Simulation summary

Task: estimate the DFT-HSE06 result for the (100) surface of Sc4Ru3Fe (space group I4/mmm) (4.5 Å film) (remark: doubtful).
Answer: density of states within about 0.2 eV of the Fermi level 0.484 states/eV per atom and spin polarisation near the Fermi level -14.48 %

Task: estimate the DFT-PBEsol result for a (100) surface slab of IrZn₈ (about 8 Å thick ({110} on the underlying cubic axes), with Hg for the outermost Zn).
Answer: density of states within about 0.2 eV of the Fermi level 0.332 states/eV per atom